DFT results

Formula; Symmetry; Case; Functional; Remark; Result
CaY4GaS4; I4/m; (310) slab; r²SCAN; on (310), with the saddle 0.14 eV below the gas; r2SCAN activation energy for NH3 dissociation from the gas phase 0.00 eV
Y4AlTe3; P2/c; (10-1) surface; r²SCAN; on (10−1), with the saddle 0.15 eV below the gas; r2SCAN activation energy for NH3 dissociation from the gas phase 0.00 eV
Ca4GaGe; P4/mmm; (101) slab; r²SCAN; on (101), N next to Ca, H to Ca and Ga; "r2SCAN activation energy for NH3 dissociation from the gas phase 0.11 eV; DFT-r2SCAN reaction barrier for NH3 dissociation from the adsorbed molecular precursor 0.89 eV; ETS for NH3 dissociation in r2SCAN 0.11 eV; E_ads(dissociated NH3, adjacent fragments, r2SCAN) -1.22 eV"
WCo3Ge4; R3; (10-11) surface; r²SCAN; on the first side of (10−11), N next to Co and W, H to Co; "r2SCAN activation energy for NH3 dissociation from the gas phase 0.42 eV; DFT-r2SCAN reaction barrier for NH3 dissociation from the adsorbed molecular precursor 1.28 eV; ETS for NH3 dissociation in r2SCAN 0.42 eV; E_ads(dissociated NH3, adjacent fragments, r2SCAN) -0.49 eV"
SrZr4CN4; R-3m; (10-110) slab; r²SCAN; on (1 0 −1 10), with the saddle 0.50 eV below the gas; r2SCAN activation energy for NH3 dissociation from the gas phase 0.00 eV
UHf3C4; Pm-3m; (100) slab; r²SCAN; on the UHfC2 side of (100), with the saddle 0.03 eV below the gas; r2SCAN activation energy for NH3 dissociation from the gas phase 0.00 eV
Nd5NSe4; C2/m; (31-2) surface; r²SCAN; on (31−2), with the saddle 0.23 eV below the gas; r2SCAN activation energy for NH3 dissociation from the gas phase 0.00 eV
Ba3ZnO; Cmcm; (010) slab; r²SCAN; on (010), with the saddle 0.03 eV below the gas; r2SCAN activation energy for NH3 dissociation from the gas phase 0.00 eV
Sc6As5Se; R3m; (01-18) slab; r²SCAN; on the ScAs side of (01−18), with the saddle 0.44 eV below the gas; r2SCAN activation energy for NH3 dissociation from the gas phase 0.00 eV
Sr4Zn2O; P4/nmm; (001) slab; r²SCAN; on the SrO side of (001), with the saddle 0.40 eV below the gas; r2SCAN activation energy for NH3 dissociation from the gas phase 0.00 eV
Fe3Al3Si2; Pnna; (013) slab; r²SCAN; on (013), with the saddle 0.55 eV below the gas; r2SCAN activation energy for NH3 dissociation from the gas phase 0.00 eV
GdCo2AsN; Cmcm; (112) slab; r²SCAN; on the first side of (112), with the saddle 0.02 eV below the gas; r2SCAN activation energy for NH3 dissociation from the gas phase 0.00 eV
Hf3Ni3Sb4; I-43d; (110) slab; r²SCAN; on (110), with the saddle 0.57 eV below the gas; r2SCAN activation energy for NH3 dissociation from the gas phase 0.00 eV